{"formula": "zircon (ZrSiO4)", "case": "P substituting for O (P_{O})", "xc": "DD-RSH-CAM", "d_min(P–O), q = +1 [Å]": 1.71, "displacement of P from the lattice site in charge state +1 [Å]": 0.68, "d_min(P–Si), q = 0 [Å]": 2.07, "displacement of P from the lattice site in charge state 0 [Å]": 0.13, "d_min(P–Si), q = -1 [Å]": 2.01, "displacement of P from the lattice site in charge state -1 [Å]": 0.36}
{"formula": "rhombohedral YOF", "sg": "R-3m", "case": "P on O's site", "xc": "DD-RSH-CAM", "d_min(P–O), q = +7 [Å]": 1.51, "displacement of P from the lattice site in charge state +7 [Å]": 2.45, "displacement of P from the lattice site in charge state +5 [Å]": 2.38}